crystal  space group  system  method  remark  result
Hf2S2SeTe  Pm  -  rVV10  -  formation energy from the elements -1.16 eV atom⁻¹
RuIrO4  Pmn21  (001) in-plane biaxial strain of -1.2%  MS1  -  total energy per atom referenced to zero strain 3.417 meV per atom; avg. in-plane stress (+ = tension) -4.110 GPa
Hg6S4SeTe  P3m1  -  r2SCAN meta-GGA  -  ρ 7.539 g cm⁻³; average nearest-neighbor distance 2.601 Å; lattice parameter along the a axis 4.299 Å; unit-cell edge length c 21.17 Å; average distance from the Hg site to its 4 nearest neighbors 2.641 Å
ordered Ba1.5Sr0.5SnO3  P-3m1  -  SevenNet-0 (machine-learned potential)  without LO-TO splitting  highest-frequency Γ mode without LO–TO splitting 621 1/cm
Ba3PbO4  Cmmm  -  DFT-LDA  -  conduction-band effective mass 0.64 mₑ
ordered GaP0.2As0.8  Imm2  (001) in-plane biaxial strain of +1.5%  r2SCAN meta-GGA  -  lattice parameter along the a axis 4.038 Å; cell parameter along the b axis 20.18 Å; unit-cell edge length c 5.544 Å; ρ 4.994 g cm⁻³; average nearest-neighbor distance 2.430 Å; distance from phosphorus to the closest atom in its first coordination shell 2.380 Å
Hf6NiGa2  P-62m  -  r2SCAN meta-GGA  -  lattice parameter along the a axis 7.696 Å; unit-cell edge length c 3.345 Å; ρ 12.28 g cm⁻³; average nearest-neighbor distance 2.739 Å; distance from hafnium to the closest atom in its first coordination shell 2.562 Å; longest Hf bond length in the first coordination shell 3.345 Å
Ba2HfO4  I4/mmm  (110) in-plane biaxial strain of -0.5%  DFT (PBEsol)  -  lowest optical phonon frequency at Γ (imaginary shown as negative) 83.33 1/cm; average electronic part of the relative permittivity 4.453; long-wavelength refractive index n∞ averaged over polarisation directions 2.110
K2SCl4Br2  I4/mmm  -  HSE06 hybrid DFT  -  ρ 2.689 g cm⁻³; average nearest-neighbor distance 2.616 Å; lattice parameter along the a axis 7.104 Å; unit-cell edge length c 10.08 Å; average distance from the K site to its 12 nearest neighbors 3.560 Å
CoI2 (cobalt(II) iodide)  -  nanosheet  r2SCAN meta-GGA  -  electron affinity χ 4.97 eV
Ta7In  Cmmm  external pressure of 3 GPa  WC  -  N(E) within ~0.2 eV of EF 0.784 states/eV per atom
YAl2GaN4  Cmmm  -  DD-r²SCANH  -  computed minimum vertical band gap 3.808 eV